First-principles data

Q: What does DD-RSH-CAM, with the vacuum from r2SCAN give for a (0001)-oriented surface of Zr₂N₂Se [P3̄m1] (against: water)?
A: The DD-RSH-CAM ionization potential is 5.53 eV and the E_vac − E_CBM (DD-RSH-CAM) is 4.35 eV.

Task: estimate the r2SCAN+rVV10 result for NaAl(CO₃)₂ [R3̄].
Answer: ΔEf -2.1 eV atom⁻¹

Q: What does r2SCAN+rVV10 give for Na₂Ni₅Co₂O₁₄ [C2]?
A: The average volume per atom is 10 Å³ per atom.

Q: What does r²SCAN give for Co₃Se₂ [C2] (remark: the magnetic order is undecided)?
A: The maximum magnetic moment on an individual atom is 1.78 μB, the saturation magnetization is 0.31 T, the magnitude of the spin polarization at the Fermi level is 38 % and the energy of the lowest non-ferromagnetic order relative to the ferromagnetic state is -34.3 meV per magnetic atom.

Q: What does PBE give for KCrGeTe₃ [P3̄1m]?
A: The density ρ is 4.60 g/cm^3, the decomposition energy ΔEd (compound minus competing phases) is 62 meV per atom, the cohesive energy Ec is 3.02 eV atom⁻¹ and the density of states at the Fermi energy is 0.31 per eV per atom.

Task: estimate the HSE06 result for KCu₃S₂ [P6₃/mmc].
Answer: ΔEf -0.6 eV atom⁻¹

Q: What does PBE give for MoBe₂C₂ [P6₃/mmc]?
A: The modulus of elasticity in shear is 234 GPa and the Young's modulus E is 542 GPa.

Task: estimate the r2SCAN+U+rVV10 result for Rb₂CuCoCl₆ [P4/mmm].
Answer: maximum magnetic moment on an individual atom 2.65 μB, saturation magnetization 0.11 T, magnitude of the spin polarization at the Fermi level 58 % and energy of the lowest non-ferromagnetic order relative to the ferromagnetic state 25 meV per magnetic atom